- MoWS$_{3}$Se (Cm), 2D slab, 1 layer: GGA-PBEsol (remark: doubtful: it includes the strain energy of another functional's geometry) formation energy -0.9 eV per atom
- Ba2AgSb (Fm-3m), (110) surface, 8.9 Å film: HSE06@PBE (remark: doubtful: the step to a band edge, which was taken from another method's bands, may not hold here) calculated smallest direct gap 0.578 eV